DFT (LDA) run on hexagonal MoMnN₂ (space group P6̄m2), external pressure of 12 GPa finished: magnetization M = 0.00 μB/atom
PBE+U run on Gd3Co2B6 (space group P63/m) finished: magnetization M = 2.02 μB/atom
DFT-PBE run on rhombohedral Co₄Mn₂GeSb (space group R3̄m) finished: magnetization M = 1.37 μB/atom
DFT-PBEsol run on triclinic Ni₄HCl (space group P1̄), using the V₄HCl cell parameters finished: magnetization M = 0.42 μB/atom
DFT (LDA) run on cubic NiRu₂ (space group Fm3̄m), using the Fe₂Ni cell parameters finished: magnetization M = 0.00 μB/atom
PBE+U run on tetragonal cobalt(II) antimonate (CoSb₂O₆) (space group P4₂/mnm) finished: magnetization M = 0.33 μB/atom
DFT-r2SCAN run on orthorhombic FeMgO₂ (space group Pmmm), biaxially strained by +0.5% in the (001) plane finished: magnetization M = 0.00 μB/atom
SCAN run on cubic PtVSi (space group F4̄3m), using the VRuSi cell parameters finished: magnetization M = 0.33 μB/atom
DFT-PBE run on tetragonal barium ferroniobate (Ba₂FeNbO₆) (space group P4/mmm), biaxially strained by +3% in the (001) plane finished: magnetization M = 0.43 μB/atom
DFT-PBE run on Mn (space group Im-3m) finished: magnetization M = 0.80 μB/atom
PBEsol+U run on monoclinic cobalt metagermanate (CoGeO₃) (space group C2/c), magnetic ordering: ferromagnetic finished: magnetization M = 0.60 μB/atom
DFT-r2SCAN run on monoclinic Sb₂FeAlO₆ (space group C2/m) (remark: doubtful) finished: magnetization M = 0.25 μB/atom
DFT-r2SCAN run on orthorhombic VTi₂HfS₈ (space group Pmmm) finished: magnetization M = 0.09 μB/atom
WC run on cerium tritelluride (CeTe₃), nanosheet (remark: doubtful) finished: magnetization M = 0.17 μB/atom
vdW-DF-C09 run on rhombohedral AgCoMn₂Sb₂ (space group R3m), ε = -3% along [112̄0], all other strain components zero finished: magnetization M = 1.34 μB/atom
DFT-r2SCAN run on monoclinic Cr₅Sr₆O₁₅ (space group C2) finished: magnetization M = 0.46 μB/atom
DFT-r2SCAN run on trigonal Al₂In₃Mn₄O₁₄ (space group P321) finished: magnetization M = 0.65 μB/atom
DFT-PBE run on trigonal VWSSe₃ (space group P3m1) finished: magnetization M = 0.15 μB/atom
DFT-PBE run on tetragonal GaTiLa₂O₆ (space group P4/mmm), external pressure of 5 GPa finished: magnetization M = 0.07 μB/atom
PBE+U run on trigonal Pb₅Gd₂Li₁₁ (space group P3̄m1) finished: magnetization M = 0.82 μB/atom
DFT (LDA) run on TiPS₄, nanosheet finished: magnetization M = 0.06 μB/atom
r2SCAN+rVV10 run on trigonal SnVS₂Se₂ (space group P3m1) finished: magnetization M = 0.17 μB/atom
HSE03 run on α-strontium manganese trioxide (space group P6₃/mmc) (remark: not the ground state) finished: magnetization M = 0.60 μB/atom
DFT-PBE run on tetragonal perovskite calcium manganese oxide finished: magnetization M = 0.00 μB/atom